Simulation summary

Formula & Symmetry & Method & Result & expt. \\
\hline
Ca3Be3W2O12 & Ia-3d & DFT-r2SCAN & optical dielectric constant 4.19; lowest zone-center optical phonon frequency 90 cm-1; max. Gamma-point phonon frequency (incl. LO/TO splitting) 893 cm-1 & - \\
RbZrCl$_{5}$ & C2/m & DFT-r2SCAN & optical dielectric constant 3.23 & - \\
LiBePdBr$_{5}$ & Pm & DFT-r2SCAN & optical dielectric constant 3.79 & - \\
MgTiO(PO$_{4}$)F & P2$_{1}$2$_{1}$2$_{1}$ & DFT-r2SCAN & optical dielectric constant 3.60; lowest zone-center optical phonon frequency 100 cm-1; max. Gamma-point phonon frequency (incl. LO/TO splitting) 1114 cm-1; lowest IR-active phonon frequency 125 cm-1; birefringence in the static limit 1.78 & - \\
boric oxide (B$_{2}$O$_{3}$) & R3 & DFT-r2SCAN & optical dielectric constant 2.17; lowest zone-center optical phonon frequency 114 cm-1; max. Gamma-point phonon frequency (incl. LO/TO splitting) 1561 cm-1; mean polar phonon frequency 535 cm-1 & - \\
Rb$_{2}$Ca$_{2}$Si$_{3}$O$_{9}$ & Pc & DFT-r2SCAN & optical dielectric constant 2.49; lowest zone-center optical phonon frequency 43 cm-1; max. Gamma-point phonon frequency (incl. LO/TO splitting) 1089 cm-1; mean polar phonon frequency 93 cm-1 & - \\
ZrTi$_{2}$S$_{6}$ & C2/m & DFT-r2SCAN & optical dielectric constant 12.28 & - \\
Na2Be2O3 & C2/m & DFT-r2SCAN & optical dielectric constant 2.64; min. optical phonon freq. 164 cm-1; max. Gamma-point phonon frequency (incl. LO/TO splitting) 1106 cm-1; Pekar factor 1/ε$_{∞}$ − 1/ε_0 0.259 & - \\
K$_{2}$MgBeF$_{6}$ & Fm$\bar{3}$m & DFT-r2SCAN & optical dielectric constant 2.14; min. optical phonon freq. 162 cm-1; max. Gamma-point phonon frequency (incl. LO/TO splitting) 567 cm-1; Pekar factor 1/ε$_{∞}$ − 1/ε_0 0.385 & - \\
magnesium oxalate (MgC$_{2}$O$_{4}$) & P2$_{1}$/c & DFT-HSE06 & optical dielectric constant 2.57; lowest zone-center optical phonon frequency 99 cm-1; max. Gamma-point phonon frequency (incl. LO/TO splitting) 1834 cm-1 & - \\
LiYO$_{2}$ & R$\bar{3}$m & DFT-r2SCAN & optical dielectric constant 3.60; min. optical phonon freq. 7 cm-1; max. Gamma-point phonon frequency (incl. LO/TO splitting) 610 cm-1; frequency of Li vibrating in phase with its periodic images 267 cm-1 & - \\
TlAgHfTe$_{3}$ & P2$_{1}$/m & DFT-PBEsol & optical dielectric constant 16.80; lowest zone-center optical phonon frequency 27 cm-1; max. Gamma-point phonon frequency (incl. LO/TO splitting) 180 cm-1; mean Born dynamical charge on Tl 2.63 e; refractive index for light polarised along the slowest principal axis 4.63 & - \\
rhombohedral lead zirconium oxide & R3m & DFT-r2SCAN & optical dielectric constant 5.42; lowest zone-center optical phonon frequency 85 cm-1; max. Gamma-point phonon frequency (incl. LO/TO splitting) 677 cm-1; mean polar phonon frequency 110 cm-1 & PbZrO3 (Pbam): electronic permittivity 4.8 \\
PbLa$_{2}$S$_{4}$ & Pnma & DFT-r2SCAN & optical dielectric constant 7.20 & - \\
LiCdGaF6 & P312 & DFT-r2SCAN & optical dielectric constant 2.27; lowest zone-center optical phonon frequency 103 cm-1; max. Gamma-point phonon frequency (incl. LO/TO splitting) 589 cm-1 & - \\
BaHgI$_{2}$ & Fm$\bar{3}$m & DFT-r2SCAN & optical dielectric constant 5.30 & - \\